Calculated properties

[PBEsol with spin–orbit coupling] ScRhIrSi₂ (I4̄m2): plasma energy ħω_p = 4.4 eV, root-mean-square Fermi velocity = 0.51 ×10⁶ m/s, ħω_ln = 20 meV, coupling-weighted RMS phonon energy = 27 meV, λ⟨(ħω)²⟩ = 240 meV², phonon energy at which the cumulative electron-phonon coupling λ(ω) reaches half its total = 18 meV
[PBEsol with spin–orbit coupling] ordered Ta₀.₅Nb₀.₅Mn (P4/mmm): plasma energy ħω_p = 4.5 eV, root-mean-square Fermi velocity = 0.62 ×10⁶ m/s, density of states at the Fermi level for both spins = 0.29 per eV per atom, dimensionless electron–phonon coupling (EPC) strength λ = 0.14, transport electron-phonon coupling constant = 0.12, energy below which phonons contribute 50% of the transport coupling constant λ_tr = 29 meV
[DFT-PBEsol] MnFe₅Al₆ (Cmmm): majority-spin plasma energy = 2.4 eV, majority-spin electronic density of states N_↑(E_F) = 0.25 per eV per atom, majority-spin electron–phonon coupling constant λ = 0.39, spin-resolved λ_tr for the majority channel = 0.40, ħω_p (minority spin) = 2.0 eV, minority-spin DOS at E_F = 0.28 per eV per atom
[DFT (r2SCAN)] Zr₂Zn₃Ga₃ (Pmmm): plasma energy ħω_p = 5.4 eV, root-mean-square Fermi velocity = 0.86 ×10⁶ m/s, density of states at the Fermi level for both spins = 0.25 per eV per atom, dimensionless electron–phonon coupling (EPC) strength λ = 0.23, transport electron-phonon coupling constant = 0.25, energy below which phonons contribute 50% of the transport coupling constant λ_tr = 18 meV